DFT results

rev-vdW-DF2 predicts that Pt₂Pd₂Mg intermetallic in Immm, orthorhombic (remark: doubtful: it includes the strain energy of another functional's geometry) has a formation energy of -0.32 eV per atom.
HSE06+D3(BJ) gives TiPtSTe₃ in Pm, monoclinic a formation energy of -0.75 eV per atom.
r2SCAN+D3(BJ)-ATM gives ScAsS₄ in P1̄, triclinic a formation energy of -0.98 eV per atom.
HSE06 gives Au2CdGeTe4 in I-42m a formation energy of -0.20 eV per atom.
SCAN gives RbCrTeS in Cm (remark: doubtful: it includes the strain energy of another functional's geometry) a formation energy of -0.97 eV per atom.
PBEsol predicts that PtGeSe in Pca2₁, orthorhombic has a formation energy of -0.60 eV per atom.
PBEsol gives PdNiSi₂ (palladium nickel silicide) in Cm, monoclinic a formation energy of -0.41 eV per atom.
r2SCAN gives PdTeSe in P2₁/m, monoclinic a formation energy of -0.32 eV per atom.
HSE06 predicts that Ga4AlSb5 in Imm2 has a formation energy of -0.26 eV per atom.
rVV10 gives W₂InGaO₈ (tungsten indium gallium oxide) in Imm2, orthorhombic (remark: doubtful: it includes the strain energy of another functional's geometry) a formation energy of -1.98 eV per atom.
PBEsol predicts that AgGaSe2 in Amm2 has a formation energy of -0.21 eV per atom. Experimentally, AgGaSe2 (I-42d) has a formation enthalpy of -239.4 kJ/mol, or -0.6203 eV/atom (298 K, EMF).
r2SCAN+SOC gives LaZnAl in Imm2 a formation energy of -0.48 eV per atom.